First-principles data

According to r2SCAN, the V-W compound VW [Fd-3m] has a theoretical density of 13.37 g/cm³, a cohesive energy per atom of 6.40 eV/atom and an electronic density of states at the Fermi level N(E_F) of 0.955 per eV per atom.

According to r2SCAN, the niobium oxide Nb2O5 [Pmmn] (spin-unpolarized) has a theoretical density of 4.49 g/cm³ and a cohesive energy per atom of 6.75 eV/atom. In the lab, Nb2O5 (phase not stated) shows a density of 4.47 g/cm³ (theoretical (fully dense)) and a cohesive energy of 6.85 eV per atom (atomization enthalpy at 298 K, from measured heats, thermochemical cycle).